Relaxed structures from a DFT study of interstitial O near the interface of amorphous Al2O3 on amorphous InGa3Zn2O8

They can include metastable forms and reference structures, such as a clean host or a free molecule. Learned potentials proposed many of the starting structures, and made any amorphous part.

A periodic cell (Al104Ga60In20O317Zn40, charge +1, net moment 1 μB), relaxed in HSE06:
541
Lattice="11 11 0 -11 11 0 0 0 25.3497" pbc="T T T"
Ga -2.633 3.932 0.221
O -3.136 9.358 0.222
O 7.864 9.368 0.216
Ga -2.635 14.938 0.224
O 0.273 9.901 0.279
O 0.271 20.902 0.271
In 2.529 3.895 0.398
In 2.524 14.902 0.408
O -5.388 7.193 0.714
O 5.61 7.194 0.697
Zn -3.468 11.298 0.694
Zn 7.53 11.311 0.693
Zn -7.413 11.674 0.663
Zn 3.583 11.69 0.668
Ga -1.42 9.079 0.926
Ga -5.459 16.239 0.932
Ga -1.422 20.085 0.919
Ga 3.436 7.331 0.971
Ga 5.536 16.239 0.95
Ga 3.435 18.337 0.981
O -2.057 5.487 1.141
O 3.686 5.463 1.112
O -2.054 16.489 1.147
O 3.68 16.47 1.121
In -0.029 6.189 1.225
O 1.51 7.714 1.169
O -5.206 14.179 1.192
O 5.783 14.187 1.201
In -0.027 17.192 1.224
O 1.508 18.718 1.17
O -2.021 2.854 1.599
O -2.034 13.859 1.607
O 0.34 0.995 1.733
Zn -0.073 2.882 1.65
O -7.727 10.125 1.748
O 3.274 10.129 1.738
O 0.334 11.997 1.735
O -8.029 13.3 1.661
O 2.964 13.308 1.674
Zn -0.084 13.883 1.657
Zn -9.57 9.693 1.884
Zn 1.435 9.685 1.886
O -2.025 10.533 2.147
O 8.975 10.542 2.138
O -4.722 11.342 2.188
O 6.277 11.357 2.186
O 0.737 4.486 2.332
O -1.128 7.792 2.326
O 0.737 15.485 2.332
O -1.127 18.798 2.318
Ga -4.955 13.086 2.604
Ga 6.033 13.098 2.618
O 3.931 7.82 2.734
O -5.022 5.512 2.788
Zn -2.701 6.402 2.769
O -7.075 7.821 2.752
O -5.007 16.51 2.766
Zn -2.694 17.412 2.77
O -3.754 7.992 3.116
O 7.248 8.003 3.084
Ga -0.713 11.379 3.128
Ga 10.281 11.391 3.126
Zn -2.322 3.653 3.285
Ga -5.394 7.289 3.317
Ga 5.614 7.288 3.286
Zn -2.343 14.669 3.283
Ga 3.846 9.89 3.445
Ga -8.176 13.011 3.441
Ga -7.158 9.879 3.458
In -3.719 10 3.471
In 7.285 10.009 3.458
Ga 2.812 13.023 3.457
O 0.37 9.836 3.592
O 0.362 20.843 3.588
O -6.349 13.537 3.843
O 0.95 6.736 3.893
O 4.641 13.542 3.863
Zn -6.228 15.569 3.877
Zn 4.767 15.577 3.914
O 0.944 17.738 3.886
Ga -0.294 8.079 3.96
O -3.733 13.425 3.951
O 7.263 13.438 3.952
Ga -0.298 19.084 3.955
Ga 1.259 4.828 4.063
O -8.141 11.358 4.142
O 2.858 11.362 4.137
Ga 1.247 15.83 4.068
O -1.017 1.833 4.283
O -2.317 5.225 4.307
Zn 2.811 7.137 4.272
O -1.004 12.815 4.293
O -2.313 16.234 4.313
Zn 2.799 18.138 4.292
O -5.59 9.752 4.391
O 5.418 9.767 4.371
O 1.754 2.955 4.551
O 3.105 5.207 4.639
O 1.74 13.961 4.573
O 3.089 16.209 4.668
O -8.057 8.918 5.019
O 2.963 8.915 4.999
O -2.396 10.653 4.967
O 8.601 10.669 4.958
O -5.881 7.211 5.145
O 5.146 7.218 5.116
Zn -9.417 10.336 5.113
Zn 1.6 10.322 5.113
Ga -2.695 12.5 5.222
Ga 8.285 12.509 5.224
Ga -5.506 13.447 5.54
O -0.959 8.018 5.643
Ga 5.462 13.447 5.57
O -5.087 15.254 5.605
O 5.887 15.255 5.633
O -0.988 19.012 5.626
O 0.523 4.693 5.808
Zn -0.306 13.913 5.848
O 0.502 15.706 5.808
Zn -0.32 2.915 5.851
Ga 4.63 8.852 5.933
Ga -6.404 8.839 5.964
O -4.354 12.154 6.136
In -3.209 4.966 6.204
O 6.631 12.164 6.15
In -3.189 15.967 6.215
Zn 4.829 5.848 6.368
Zn 4.793 16.866 6.426
O -2.258 2.847 6.511
In 2.439 3.824 6.473
O -2.25 13.851 6.506
In 2.426 14.881 6.505
Zn -0.264 6.32 6.584
Zn -0.276 17.334 6.58
In -1.905 9.548 6.71
In 9.093 9.564 6.698
O 0.607 10.291 6.717
O -6.95 13.416 6.708
O 4.018 13.444 6.736
O 0.552 21.278 6.695
O -6.464 10.422 6.994
O 4.534 10.438 6.966
O 7.075 9.16 7.225
O -3.915 9.154 7.254
O 0.941 2.456 7.423
Ga -4.696 10.8 7.378
Ga 6.297 10.81 7.411
O -1.829 5.71 7.466
O 1.299 7.056 7.504
O 0.94 13.503 7.455
O -1.829 16.731 7.501
O 1.3 18.044 7.493
O 3.638 5.051 7.673
O -4.71 6.003 7.671
O 4.227 8.038 7.729
Zn 1.481 11.644 7.732
O 3.608 16.087 7.743
O -4.695 17.006 7.653
O -6.795 8.028 7.781
Ga 0.849 8.757 7.804
Zn -9.525 11.583 7.762
Ga 0.835 19.738 7.776
O -2.152 11.247 8.09
O 8.802 11.241 8.11
Ga -6.572 12.884 8.416
Ga 4.405 12.915 8.445
O -0.897 8.849 8.486
In -2.977 13.194 8.487
In 8.004 13.22 8.495
O -0.914 19.815 8.46
Zn 2.907 6.689 8.569
Ga 3.846 9.768 8.622
Ga -7.149 9.76 8.664
O -4.892 12.14 8.705
O 6.087 12.171 8.719
Zn 2.845 17.688 8.718
In -4.84 7.807 8.794
In 6.167 7.818 8.764
O 3.114 11.708 8.849
O -8.977 9.502 8.901
O -7.873 11.715 8.871
Ga -5.594 15.801 8.901
O 2.054 9.435 8.966
O -3.916 14.965 9.044
Ga 5.412 15.824 8.951
O -3.91 3.988 9.084
Ga 0.322 2.724 9.176
Zn -2.257 5.141 9.24
Ga 0.351 13.746 9.225
Zn -2.257 16.087 9.241
O -1.38 3.214 9.549
O -5.539 9.675 9.644
O 5.462 9.707 9.584
O -1.371 14.22 9.553
O -6.56 14.268 9.623
O 0.226 0.862 9.67
O 0.242 11.874 9.695
O 4.443 14.289 9.654
O 1.553 3.922 9.839
Ga -1.418 10.939 9.796
Ga 9.559 10.963 9.808
O 4.762 6.267 9.888
Ga -1.512 7.902 9.93
O 1.566 14.963 9.881
Ga -1.553 18.932 9.912
O -6.176 6.288 9.982
O -3.218 7.262 9.973
O -3.283 18.38 10.065
Zn -9.11 11.001 10.346
Zn 1.916 11.032 10.338
O -0.904 6.239 10.356
O -1.055 17.249 10.486
Zn -4.723 11.232 10.567
Zn 6.253 11.243 10.573
O -2.793 12.013 10.569
O 8.189 12.017 10.594
O 2.022 17.902 10.645
O 2.195 6.841 10.74
Ga 3.018 3.238 10.78
Ga 3.052 14.355 10.849
O -1.229 9.471 10.997
O -1.201 20.488 10.99
In 0.689 5.333 11.22
In 0.675 16.397 11.232
O -8.04 9.767 11.332
O 2.958 9.812 11.366
Ga 3.936 6.269 11.537
O -8.606 12.67 11.493
O 2.43 12.738 11.512
In -1.857 2.583 11.708
In -1.85 13.587 11.697
Zn -3.167 6.291 11.769
Zn -2.855 17.332 11.8
Ga 4.445 17.34 11.791
Ga 2.19 19.252 11.916
O 3.416 4.539 12.033
Ga 2.154 8.333 11.955
O -0.036 3.513 12.109
O -5.7 12.012 12.066
O 5.33 11.979 12.126
O -0.038 14.553 12.096
O 3.561 15.65 12.071
O -2.804 4.438 12.171
O -2.818 15.454 12.154
O 5.893 6.664 12.288
O 5.873 7.971 12.343
O -4.923 6.894 12.432
Zn -7.333 11.115 12.52
Zn 3.653 11.176 12.543
O -0.71 1.004 12.824
Ga 1.059 1.506 12.812
O -0.712 12.06 12.823
Ga 1.064 12.534 12.803
Ga -1.061 20.186 12.849
Ga -1.171 9.103 12.853
O 3.423 7.405 12.975
O -2.51 7.835 12.975
O 0.597 8.316 13.005
O 3.499 18.453 12.985
O -2.431 18.879 13.012
O 0.64 19.341 13.038
O 0.671 5.631 13.308
O 0.566 16.677 13.33
Ga -4.823 12.848 13.407
O -9.021 11.037 13.524
O 1.957 11.053 13.531
Ga 6.23 12.769 13.488
Ga -4.265 8.235 13.557
O -2.981 13.097 13.606
O 8.068 13.089 13.678
O 6.019 14.602 13.706
O -5.012 14.662 13.681
Zn 4.124 4.145 13.755
O -4.43 10.029 13.79
Al -3.178 15.073 13.839
Zn 4.167 15.111 13.792
Al -3.171 4.071 13.863
Al 0.159 4.051 13.878
Ga 7.058 8.52 13.88
Al 0.139 15.064 13.875
O 1.374 2.768 14.048
O 6.734 10.28 13.959
O 1.376 13.796 14.04
Al 0.728 7.048 14.29
Al 0.676 18.08 14.333
O -1.281 10.022 14.438
O 9.705 10.03 14.469
O -1.459 4.038 14.625
Ga -1.55 11.941 14.584
Ga 9.454 11.949 14.619
O -1.486 14.993 14.607
O -3.499 5.594 14.823
Al -7.25 7.498 14.829
Al 3.763 7.502 14.774
O -3.487 16.628 14.759
O 4.239 5.723 15
O 4.221 16.707 15.021
O -5.205 7.617 15.116
O 5.802 7.644 15.05
O -7.583 9.301 15.098
O 3.393 9.291 15.091
O -5.469 12.359 15.121
Al -8.939 10.479 15.16
Al 2.033 10.48 15.167
O 5.558 12.416 15.236
O 2.125 6.82 15.287
O -0.645 7.279 15.33
Al -4.508 10.84 15.322
O 2.1 17.809 15.272
O -0.678 18.311 15.419
O 3.335 3.451 15.509
Al 6.537 10.961 15.54
O 3.317 14.444 15.533
Al -5.092 16.796 15.606
Al -5.114 5.811 15.656
Al -2.204 6.491 15.737
Al 1.517 2.52 15.825
Al 1.511 13.519 15.818
Al -2.249 17.506 15.765
O -0.418 1.928 15.897
O 0.868 4.308 15.86
Al 2.567 5.141 15.863
Al -1.01 8.992 15.929
O -2.917 11.379 15.909
O -0.432 12.905 15.878
O 0.837 15.301 15.854
Al 2.548 16.136 15.856
O 8.195 8.265 15.975
O 0.705 9.66 16.047
O 8.17 11.394 16.048
Al -1.03 20.038 15.998
O 0.721 20.672 16.033
O -2.683 8.221 16.1
O -8.649 11.969 16.052
O 2.336 11.965 16.055
Al -6.165 13.709 16.161
Al 4.816 13.747 16.23
Al -1.133 3.585 16.402
Al -1.148 14.557 16.384
O -5.214 9.8 16.532
O -5.125 15.14 16.467
O 5.849 15.165 16.531
O 5.748 9.808 16.567
Al -6.877 9.347 16.743
Al 4.087 9.353 16.737
Al -4.343 8.226 16.757
Al 6.551 8.203 16.779
O -1.965 16.177 16.927
O -2.831 2.914 16.995
O -1.936 5.208 16.956
O -6.914 7.635 17.009
O 4.172 7.647 17.041
O -2.841 13.865 16.974
O -4.239 6.393 17.196
O -4.23 17.385 17.151
Al -3.614 4.465 17.382
Al -3.619 15.409 17.371
Al -2.948 12.201 17.482
O 2.669 5.313 17.606
O -8.032 10.207 17.632
O 2.943 10.203 17.636
Al 8.083 12.277 17.573
O 2.638 16.307 17.601
O -6.584 12.966 17.663
O 4.374 12.977 17.709
O 1.654 2.589 17.771
Al 1.197 9.629 17.783
O 1.625 13.584 17.766
Al 1.223 20.648 17.756
Al -8.207 12.043 17.908
Al 2.76 12.035 17.926
O -0.7 9.126 18.135
Al 2.919 17.978 18.145
O -0.765 20.151 18.05
O -0.558 3.499 18.202
Al 2.965 6.981 18.152
O 1.507 7.964 18.232
O -0.591 14.484 18.193
O 1.466 18.981 18.225
O -4.369 11.614 18.341
O 6.623 11.638 18.333
Al 1.295 4.357 18.354
Al 1.279 15.342 18.351
Al 0.05 1.834 18.543
O -4.053 8.548 18.483
O 6.938 8.532 18.479
O -1.536 11.823 18.475
Al 0.017 12.818 18.531
O 0.228 5.751 18.603
O -10.005 11.226 18.575
O 0.994 11.233 18.58
O 9.481 11.878 18.554
O 0.215 16.741 18.586
Al -1.44 16.07 18.944
Al -3.654 17.831 18.942
Al -0.158 18.445 18.943
Al -1.43 5.086 18.964
Al -3.647 6.849 18.958
Al -0.143 7.454 18.969
O -1.907 17.881 19.046
O -3.392 4.808 19.104
O -1.901 6.885 19.102
O -3.402 15.804 19.081
Al -5.758 12.561 19.211
Al 5.215 12.564 19.238
Al 9.564 10.278 19.339
Al -4.526 10.064 19.411
Al 6.468 10.068 19.407
Al -1.438 10.264 19.351
O -6.192 9.365 19.632
O 4.807 9.367 19.637
O -7.497 11.945 19.655
O 3.478 11.929 19.685
O 3.567 6.801 19.779
O 3.539 17.806 19.766
O 1.99 4.263 20.075
O 6.057 6.445 20.097
O -4.954 6.452 20.098
O -4.931 13.916 20.133
O 6.055 13.923 20.142
O 1.973 15.257 20.072
O 0.603 1.911 20.249
O -2.931 10.106 20.228
O 8.07 10.106 20.212
O 0.57 12.917 20.242
Al -9.908 11.16 20.472
Al 1.086 11.171 20.474
Al -4.766 15.704 20.537
Al 6.234 15.712 20.534
Al -6.007 7.847 20.623
Al 5.005 7.846 20.626
O 2.181 9.745 20.587
O -8.795 9.753 20.586
O -5.192 11.47 20.628
O 5.816 11.474 20.627
O -1.114 4.71 20.684
O 0.286 7.505 20.687
Al -7.12 10.484 20.667
Al 3.856 10.458 20.682
O -1.132 15.723 20.668
O 0.274 18.512 20.661
Al 3.044 5.508 20.831
O -0.459 10.347 20.776
Al 3.029 16.507 20.821
O -0.448 21.321 20.759
Al 1.393 14.045 21.249
Al 1.416 3.048 21.25
O 4.465 4.599 21.394
O 4.454 15.611 21.393
Al 0.145 5.835 21.542
Al 1.818 8.162 21.536
Al -4.326 12.82 21.483
Al 6.667 12.828 21.489
Al 0.127 16.845 21.523
Al 1.818 19.16 21.524
O -4.657 8.628 21.568
O 6.353 8.626 21.562
O 1.903 6.267 21.931
O -7.318 8.198 21.875
O 3.689 8.229 21.872
Al -3.29 9.587 21.886
Al 7.71 9.599 21.878
O 1.88 17.261 21.917
O -3.727 4.89 22.036
O -2.653 13.356 21.976
O 8.342 13.362 21.973
O -3.722 15.885 22.033
Al -2.041 4.229 22.146
Al -2.032 15.227 22.146
O -9.9 11.408 22.266
O 1.104 11.421 22.267
O -8.217 13.447 22.255
O 2.769 13.467 22.259
O 0.524 3.999 22.396
O 0.481 14.988 22.388
O -6.994 10.934 22.475
O 4.003 10.945 22.478
Al -0.278 10.192 22.588
Al -0.278 21.186 22.582
O -1.807 9.065 22.712
Al -6.771 14.383 22.66
Al 4.22 14.399 22.663
O -1.809 20.072 22.706
O -1.124 6.039 22.771
O -3.798 11.111 22.842
O 7.2 11.12 22.84
O -5.283 13.45 22.844
O 5.707 13.46 22.847
O -1.134 17.049 22.757
O 0.908 8.844 23.037
Al -8.428 11.82 23.037
Al 2.571 11.837 23.041
O 0.906 19.834 23.028
Al -4.347 5.775 23.447
O -5.913 6.408 23.43
O 5.091 6.418 23.404
Al -4.343 16.78 23.437
Al -1.669 7.483 23.541
Al -6.708 7.923 23.477
Al 4.294 7.933 23.473
Al -5.53 10.813 23.507
Al 5.467 10.826 23.51
Al -2.468 12.369 23.462
Al 8.535 12.381 23.462
Al -1.671 18.489 23.536
O -1.673 3.773 23.938
O -0.966 11.483 23.867
O 10.032 11.487 23.863
O -1.68 14.787 23.945
O -3.341 7.121 24.025
O -3.341 18.127 24.021
Al 0.092 3.974 24.063
O -5.53 9.151 24.125
O 5.471 9.161 24.121
Al 0.086 14.972 24.066
O -6.883 14.484 24.416
O 4.108 14.49 24.421
O -8.036 8.037 24.633
O 2.964 8.034 24.627
O -8.85 11.551 24.687
O 2.148 11.562 24.691
O -4.305 4.592 24.832
Al 1.128 8.401 24.776
Al -5.23 13.584 24.766
Al 5.764 13.598 24.77
O -4.304 15.599 24.825
Al 1.129 19.4 24.772
O -5.825 11.857 24.896
O 5.173 11.869 24.899
O -3.413 12.907 24.865
O 7.584 12.917 24.864
O 0.973 5.154 25.008
O -0.657 7.711 24.983
Al 6.652 8.202 25.046
O 0.971 16.155 25.004
O -0.658 18.713 24.978
O 0.566 2.598 25.063
Al -4.349 8.194 25.052
O 0.555 13.6 25.07
Al 0.441 0.756 25.215
Al 0.44 11.757 25.22
